{"formula": "fluorosilicate glass (SiOF) with 7% F (modelled as Si36F8O68)", "case": "reaction Si-F + H2O → Si-OH + HF of one molecule with one Si-F bond, at one 1.58 Å bond picked as typical, with the attacked Si bonded to F at 1.58, O at 1.60, O at 1.62 and O at 1.62 Å, and the leaving F to 1 Si, with the molecule beside it, before it reacts", "xc": "r2SCAN+rVV10", "remark": "the glass is a bond-switching model", "distance from the attacked Si to the leaving F [Å]": 1.58, "distance from the attacked Si to the molecule's O [Å]": 4.09, "distance from the molecule's O to the transferred H [Å]": 0.97, "distance from the leaving F to the transferred H [Å]": 2.97}